At the r²SCAN+D3(BJ) level, SiSSe (C2/m) shows a theoretical widest DOS gap near the Fermi level E_F of 2.523 eV and a theoretical energy separation between the highest filled and lowest empty states of 2.523 eV.
At the DFT-PBEsol level, a neutral Zn-on-Cd antisite (site 1 of 2) in Cd3ZnO4 (Cmmm) (32-atom cell) shows a theoretical energy separation between the highest filled and lowest empty states of 0.000 eV.
According to hybrid DFT (HSE06), a neutral Zn interstitial in Sr2ZnGa4Ge3 (P-4m2) (40-atom cell) has a density of electronic states g(E) within roughly 0.4 eV on either side of the Fermi level of 0.266 states/eV per atom.
According to MACE-MPA-0 (machine-learned potential), Cr2 F8 Mn1 Zn1 (#12) (remark: not the ground state; without LO-TO splitting) has a highest Γ-point phonon frequency of 489 cm-1.
At the DFT (r2SCAN) level, Vac(Co)^{×} (next to 4 Co and 4 Fe) in Co2 Fe1 (#123) (Co-rich case, periodic cell with 24 atoms) shows a formation energy of 1.92 eV.
At the optB88-vdW level, Cl(Se) (site 2 of 7) in Hf4 Se7 Te1 (#156) (dopant: Cl, 14.3%) shows a density of electronic states g(E) within roughly 0.4 eV on either side of the Fermi level of 0.272 states/eV per atom.
At the hybrid DFT (HSE06) level, LaPtAs (I41md) shows a density of electronic states g(E) within roughly 0.2 eV on either side of the Fermi level of 0.274 states/eV per atom.
At the hybrid DFT (HSE06) level, Vac(Y)^{×} (next to 4 Pd and 4 Zn) in Pd2 Y3 Zn1 (#164) (36-atom supercell) shows a density of electronic states g(E) within roughly 0.4 eV on either side of the Fermi level of 0.576 states/eV per atom.
At the DFT (r2SCAN) level, a neutral K vacancy in KHg2AlS4 (I222) (32-atom cell, from the pure elements) shows a formation energy of 4.54 eV.
At the r²SCAN+D3(BJ) level, B2 Ba2 O6 Sr1(100) (#12) (film 8.5 angstroms in thickness) (remark: doubtful: it includes the strain energy of another functional's geometry) shows a surface formation energy of 0.98 J m⁻².
At the LC-ωPBE level, Cu(Mg) (next to 2 S and 2 Te) in Mg3 S2 Te4 Zn3 (#1) (on 1 of 9 sublattice sites) shows a total spin magnetic moment of the cell of 1 Bohr magnetons and a largest local spin magnetic moment μ_spin of 0.206 Bohr magnetons.
At the hybrid DFT (HSE06) level, Bi1 S6 Sc3(010) (#11) (film 3.8 angstroms in thickness) shows a theoretical band gap of 3.12 eV.
At the hybrid DFT (HSE06) level, Pd4 Zn5 Zr1(110) (#123) (film 4.3 angstroms in thickness) shows a theoretical band gap of 0.00 eV.
According to DFT (r2SCAN), Cd1 Cs1 Li1 O2(010) (#2) (film 22.5 angstroms in thickness) has an electron affinity (EA) of 1.97 eV.
At the hybrid DFT (HSE06) level, a two-dimensional crystal of S3 Se1 Sn1 Ti1 shows a theoretical widest DOS gap near the Fermi level E_F of 0.463 eV and a theoretical energy separation between the highest filled and lowest empty states of 0.463 eV.
At the DFT-PBEsol level, Bi(Se) in Cs1 Ga1 Se2 (#15) (on 1 of 16 sublattice sites) (remark: doubtful) shows a theoretical widest DOS gap near the Fermi level E_F of 1.244 eV.
According to DFT (r2SCAN), Vac(Se)^{×} (site 3 of 3) in Ag1 Cs1 P1 Se3 (#14) (24-atom supercell, elemental reference states) has a formation energy of 0.91 eV.
At the WC level, Cu(i)^{×} in Cu1 Ga1 N2 Ti4 (#187) (32-atom supercell, elemental reference states) (remark: doubtful: it includes the strain energy of another functional's geometry) shows a formation energy of -0.56 eV.
According to DFT-PBEsol, Vac(Ta)^{×} in Cr1 Fe1 Ta2 (#225) (32-atom supercell) has a mean radial displacement of the defect's first coordination shell (positive outward) of 0.029 angstrom and a maximum host-atom displacement of 0.076 angstrom.
According to PET-MAD-S 1.6 (machine-learned potential), As1 Ca1 F1 Ru1 (#129) has a ΔE_f of -2.09 eV atom⁻¹.
According to DFT (r2SCAN), Mg(Pt)^{×} (site 1 of 4) in Mg2 Pt9 Zr1 (#123) (24-atom supercell) has a mean radial displacement of the defect's first coordination shell (positive outward) of -0.019 angstrom and a maximum host-atom displacement of 0.034 angstrom.
At the HSE06+D3(BJ) level, Hg(In) (site 5 of 5) in Ga3 In5 Se7 Te1 (#156) (on 1 of 15 sublattice sites) shows a theoretical energy separation between the highest filled and lowest empty states of 0.000 eV.
According to DFT-PBEsol, As1 Bi1 Sr1(001) (#63) (film 8.7 angstroms in thickness) (remark: doubtful: the cells may differ in a second way, such as a distortion that only some of them made, so their differences needn't come from the stated change) has a surface formation energy of 0.42 J m⁻².
According to r²SCAN+SOC, Pd(Sc)^{×} (next to 8 Pd and 6 Sc) in Ir1 Pd3 Sc4 (#123) (32-atom supercell) has a density of electronic states g(E) within roughly 0.4 eV on either side of the Fermi level of 0.565 states/eV per atom.